- Fe6Si (R-3m), spins ferromagnetic: LDA DOS within ~0.2 eV of EF 0.899 states/eV per atom, spin polarisation near the Fermi level 7.12 %, highest spin magnetic moment among all atomic sites 2.344 Bohr magnetons
- 1T-vanadium(IV) sulfide: rev-vdW-DF2 DOS within ~0.2 eV of EF 0.724 states/eV per atom, average band velocity magnitude at EF 3.169 10⁵ m/s, G_Hill 37.81 GPa, Young's modulus (Voigt–Reuss–Hill average) 90.75 GPa, elastic stiffness constant C11 183.5 GPa, elastic stiffness constant C12 31.46 GPa
- tetragonal Ni₄GaSn₂Sb (I4/mmm, no. 139): r2SCAN+rVV10 E_f 0.14 eV/atom
- monoclinic ordered Cd₀.₈Zn₀.₂S₀.₂Te₀.₂Se₀.₆ (C2, no. 5), +2.4% uniaxial strain along [010]: r2SCAN volume per atom 28.2 Å^3/atom